First-principles data

[r²SCAN molecular dynamics] reconstructed clean m-HfO2(001) surface, subsequently with O exchanged for 2 Br (2.8 per nm²), recoil ejection of HfBr2 from the surface, Hf at z_top − 2.47 Å (z_top = highest atom), HfBr2 kicked as one unit along the outward normal with its shared ligands, bonded to the surface via 3 Hf-O and 2 Br-Hf, A = 1.06 nm², T = 0 K, 11.77 eV recoil, single trajectory (remark: may be off, as the trajectory didn't conserve energy well): gain in potential energy (at 20.04 fs) = 1.36 eV, gain in potential energy (at 44.04 fs) = 3.76 eV, gain in potential energy (at 71.04 fs) = 5.33 eV, gain in potential energy (at 104.04 fs) = 6.47 eV, gain in potential energy (at 146.04 fs) = 7.73 eV, gain in potential energy (at 203.04 fs) = 7.84 eV